Calculated properties

RPBE on r2SCAN geometries run on substitutional P on the Ta site in amorphous Ta4N, average over sites (remark: not checked against measurements; a learned potential made the glass; some hops differ from the host atom's; some hops don't start from their lowest state; sites were chosen for an easy hop of the host's atom) finished: attractive interaction energy with a neighbouring Ta vacancy (negative if repulsive) = -0.46 eV
r2SCAN run on substitutional Sb on the Ta site in amorphous Ir45Ta55, average over sites (remark: not checked against measurements; a learned potential made the glass; only 2 sites gave a value; sites were chosen for an easy hop of the host's atom) finished: attractive interaction energy with a neighbouring Ta vacancy (negative if repulsive) = 0.44 eV, ΔE‡ for the hop into a neighboring Ta vacancy = 0.12 eV
RPBE on r2SCAN geometries run on Y on Ta's site in amorphous Ta4N, mean over sites (remark: not checked against measurements; a learned potential made the glass; only 2 sites gave a value; sites were chosen for an easy hop of the host's atom) finished: attractive interaction energy with a neighbouring Ta vacancy (negative if repulsive) = 0.89 eV